CoPt4Cu (space group P4/mmm) by r²SCAN -> shortest Co–Pt distance 2.63 Å, shortest Pt–Cu distance 2.64 Å
LaTeBr (space group Pnma) by r²SCAN+rVV10 -> shortest La–Br distance 3.11 Å, shortest La–Te distance 3.32 Å
Cs3NpSe4 (space group Cmmm) by r²SCAN+rVV10 -> shortest Np–Se distance 2.63 Å, shortest Cs–Se distance 3.44 Å
Li2MnSnO4 (space group I-4m2) by r²SCAN+U -> shortest Sn–O distance 2.02 Å, shortest Li–O distance 2.10 Å, shortest Mn–O distance 2.13 Å
Cs2PuO2Br4 (space group P21/c) by r²SCAN+rVV10 -> shortest Pu–O distance 1.74 Å, shortest Pu–Br distance 2.81 Å, shortest Cs–O distance 3.26 Å
C16H20Cl2FeMnN6O2 (space group P-1) by r²SCAN+rVV10 -> shortest Mn–O distance 2.23 Å
NdRu3B2 (space group P6/mmm) by r²SCAN -> shortest Ru–B distance 2.20 Å, shortest Nd–Nd bond length 3.03 Å
C10H11BrN3O3Re (space group P-1) by r²SCAN+rVV10 -> shortest N–H distance 1.02 Å, shortest C–H distance 1.08 Å, shortest C–N distance 1.15 Å, shortest C–O distance 1.15 Å, shortest Re–C distance 1.89 Å, shortest H–Br distance 2.59 Å